Task: estimate the r2SCAN+rVV10//rev-vdW-DF2 result for the reaction Ru(tmm)(CO)3* → Ru(tmm)(CO)2* + CO* on Ru(0001) (tmm: trimethylenemethane) (remark: the same calculation in rev-vdW-DF2 missed its lab check; the saddle is mainly another motion than the bond's breaking).
Answer: activation barrier from the adsorbed reactant 0.28 eV and energy of the transition state relative to the gas-phase reactant -3.71 eV

Task: estimate the RPBE//rev-vdW-DF2 result for the decomposition of surface-bound BH₂ to surface-bound BH and hydrogen adatom on Rh(211).
Answer: activation barrier from the adsorbed reactant 0.01 eV

Task: estimate the optB88-vdW//rev-vdW-DF2 result for the reaction MoCpCl2* → MoCl2* + (Cp)* on Mo(110) (remark: the same calculation in rev-vdW-DF2 missed its lab check; only an estimate, as no saddle converged).
Answer: activation barrier from the adsorbed reactant 0.88 eV

Task: estimate the rev-vdW-DF2 result for the fragmentation of Ir(111)-bound BN(C(CH₃)(NCH₃))(CH₃) into adsorbed atomic boron and adsorbed N,N'-dimethylacetamidinate (Me-amd) (Me-amd: N,N'-dimethylacetamidinate) (remark: this method missed its lab check).
Answer: activation barrier from the adsorbed reactant 1.44 eV